Hf4AlP in I422, (100) surface, 6.5 Å film by MS1 → work function 3.10 eV
Al2B3As3Sb2 in Imm2, orthorhombic, (0 1 0)-oriented surface, 5.6 Å film by r2SCAN+D3(BJ) (remark: doubtful: the cells may differ in a second way, such as a distortion that only some of them made, so their differences needn't come from the stated change) → work function 4.70 eV
ordered In0.5Ga0.5Bi, thin film exposing the (110) face, about 13 Å thick (on the ordered crystal's own axes) by TASK → work function 3.81 eV
YCuSi in P63/mmc, hexagonal, (11-20)-oriented surface, 10.2 Å film by r2SCAN meta-GGA → work function 3.93 eV
Sr3InAlSi2 in Imm2, orthorhombic, (0 1 0)-oriented surface, 7.2 Å film by HSE12s → work function 3.24 eV
Ag2AsS3 in Imm2, orthorhombic, (0 1 0)-oriented surface, 22.8 Å film by TASK → work function 5.49 eV
Au2Pd3Sn2 in C2/m, monoclinic, (0 0 1)-oriented surface, 13.0 Å film by SOGGA → work function 4.59 eV
Hf2Pt2GaBi, thin film exposing the (110) face, about 9 Å thick, with As for the outermost Bi by DFT (PBEsol) → work function 4.20 eV
dicobalt nitride, thin film exposing the (100) face, about 8 Å thick by r2SCAN meta-GGA → work function 4.52 eV
Hf4TiC2N3 in Immm, orthorhombic, (0 1 0)-oriented surface, 9.0 Å film by DFT-LDA → work function 3.06 eV
Mg4Au3Ga in P4/mmm, tetragonal, (1 1 0)-oriented surface, 6.9 Å film by r2SCAN+SOC → work function 4.03 eV
EuCuGa3 in I4mm, tetragonal, (1 0 0)-oriented surface, 8.4 Å film by HSE06 hybrid DFT (remark: not the ground state) → work function 3.91 eV